Simulation summary

1T-TaS₂ in P-3m1, sheet, 1 monolayer
functional: r²SCAN+D3(BJ)
electronic DOS in a window of about ±0.2 eV centered on the Fermi energy: 0.514 states/eV per atom

ε-HfH₂
functional: PBE+SOC
electronic DOS in a window of about ±0.2 eV centered on the Fermi energy: 0.168 states/eV per atom

ZrMoP₂(11-20) slab in P-6m2, 9.9 Å slab
functional: DFT (PBE)
electronic DOS in a window of about ±0.2 eV centered on the Fermi energy: 0.623 states/eV per atom

L10 NiCu(110) slab, 7.0 Å slab
functional: DFT (PBEsol)
remark: doubtful
electronic DOS in a window of about ±0.2 eV centered on the Fermi energy: 1.332 states/eV per atom

TiTa in Cmmm
functional: optB88-vdW
electronic DOS in a window of about ±0.2 eV centered on the Fermi energy: 1.722 states/eV per atom
mean Fermi speed: 3.703 10⁵ m/s

PtNiGeSi(010) slab in P2₁/m, 7.1 Å slab
functional: optB88-vdW
electronic DOS in a window of about ±0.2 eV centered on the Fermi energy: 0.516 states/eV per atom

Cu₂ZrP₂(0001) slab in P-3m1, 18.2 Å slab
functional: DFT (PBEsol)
electronic DOS in a window of about ±0.2 eV centered on the Fermi energy: 0.167 states/eV per atom

BiPd(11-20) slab in P6₃/mmc, 8.5 Å slab
functional: DFT (PBEsol)
electronic DOS in a window of about ±0.2 eV centered on the Fermi energy: 0.510 states/eV per atom

C54 TiGe₂(001) slab, 10.9 Å slab
functional: DFT (PBE)
electronic DOS in a window of about ±0.2 eV centered on the Fermi energy: 0.717 states/eV per atom

AlCu(001) slab in Pmmn, 15.5 Å slab
functional: PBE+D3(BJ)
electronic DOS in a window of about ±0.2 eV centered on the Fermi energy: 0.358 states/eV per atom

B1 ScN(001) slab, 11.2 Å slab
functional: DFT-LDA
electronic DOS in a window of about ±0.2 eV centered on the Fermi energy: 0.017 states/eV per atom

In in I4/mmm
functional: r²SCAN+SOC
electronic DOS in a window of about ±0.2 eV centered on the Fermi energy: 0.414 states/eV per atom
mean Fermi speed: 15.66 10⁵ m/s

MoRuSi(110) slab in F-43m, 4.1 Å slab
functional: DFT-LDA
electronic DOS in a window of about ±0.2 eV centered on the Fermi energy: 0.944 states/eV per atom

NbSSe in P6₃mc, sheet, 1 monolayer
functional: DFT (PBE)
electronic DOS in a window of about ±0.2 eV centered on the Fermi energy: 0.906 states/eV per atom

TaWS₄ in Cm, sheet, 1 monolayer
functional: vdW-DF-cx
electronic DOS in a window of about ±0.2 eV centered on the Fermi energy: 0.409 states/eV per atom

Ru(10-10) slab, 18.8 Å slab
functional: DFT (PBE)
electronic DOS in a window of about ±0.2 eV centered on the Fermi energy: 1.104 states/eV per atom